Simulation summary

crystal & symmetry & method & elastic Debye temperature [K] \\
\hline
Ti$_{2}$TaSb & P4/mmm, #123 & GGA-PBEsol & 372.4 \\
Zr$_{3}$NbBi & C2/m, #12 & GGA-PBEsol & 266.6 \\
MnRuCoSn & F$\bar{4}$3m, #216 & r²SCAN & 400.7 \\
Nb$_{2}$VGe$_{6}$ & C222, #21 & PET-OMat-S (machine-learned potential) & 443.0 \\
Tl$_{2}$CdSe$_{2}$ & Pbam, #55 & GGA-PBEsol & 106.3 \\
AlNbO4 & I41md & GGA-PBEsol & 717.5 \\
Zr2Ti2N3 & C2/m & GGA-PBEsol & 647.7 \\
ordered AlP$_{0.4}$Sb$_{0.6}$ & Imm2, #44 & MACE-MPA-0 (machine-learned potential) & 325.7 \\